Calculated properties

* a-InGaZnO4 (cooling rate 270 K/ps), O atom (bonded to 1 Ga and 3 Zn; 3.13 Å from the defect) at an O vacancy (charge +2; the missing O was bonded to 2 In and 2 Zn; nearest metals In at 2.2 Å, In at 2.4 Å, Zn at 2.7 Å, Zn at 2.9 Å and Zn at 3.1 Å): LAK on r2SCAN geometries (remark: such values missed their lab check; a learned potential made the glass) oxygen-17 quadrupolar coupling C_Q 1.67 MHz